CsCuThTe₃ in Cmcm, orthorhombic | r2SCAN+rVV10 | energy of the cheapest swap of two unlike atoms: 2.27 eV
TlTmTe₂ in R-3m, rhombohedral | r2SCAN+rVV10 | energy of the cheapest swap of two unlike atoms: 2.20 eV
SrIn2Bi2 in P63/mmc | r2SCAN+rVV10 | energy of the cheapest swap of two unlike atoms: 1.50 eV
NaNbTe₂ in P6₃/mmc, hexagonal | r2SCAN+rVV10 | energy of the cheapest swap of two unlike atoms: 4.04 eV